First-principles data

formula & system & functional & remark & defect segregation energy, E$_{seg}$, from the CoSi bulk to the boundary (negative for attraction) [eV] \\
\hline
diffusion of the Si vacancy along the coincidence interface of B20 CoSi(001) with TiN(001) & matched at 4:9 surface cells, rotated by 0°, TiN strained by -2.4% and -2.4% & RPBE & the same calculation in r2SCAN missed its lab check; an idealized interface; not relaxed in its magnetic state; the interface was relaxed in a higher electronic state & -1.07 \\
diffusion of the Co vacancy along the coincidence interface of B20 CoSi(001) with bcc Ta(110) & 6:15 lattice match, 1° rotation, strains of 2.7% and -3.2% in Ta & PBEsol & the same calculation in r2SCAN missed its lab check; an idealized interface; not relaxed in its magnetic state; the interface was relaxed in a higher electronic state & -0.78 \\
diffusion of the Si vacancy along the coincidence interface of B20 CoSi(001) with Ru(0001) & matched at 5:15 surface cells, rotated by 11.6°, Ru strained by 2.5% and -1.4% & RPBE & the same calculation in r2SCAN missed its lab check; an idealized interface; not relaxed in its magnetic state; the interface was relaxed in a higher electronic state & -0.70 \\
diffusion of the Si vacancy along the coincidence interface of B20 CoSi(001) with Ti(0001) & 6:15 lattice match, 0° rotation, strains of 3.4% and -0.5% in Ti & r2SCAN & this method missed its lab check; an idealized interface; metastable, as the host can rebuild around the defect; the host has moments that may be an artifact; not relaxed in its magnetic state; the interface was relaxed in a higher electronic state & -0.56 \\
diffusion of the Co vacancy along the coincidence interface of B20 CoSi(001) with Ta-terminated WC-type TaN(0001) & lattices matched 8:21 by surface cells, in-plane rotation 0°, TaN lattice strained to fit by -0.5% and -1.5% & PBEsol & the same calculation in r2SCAN missed its lab check; an idealized interface; not relaxed in its magnetic state; the interface was relaxed in a higher electronic state & -0.45 \\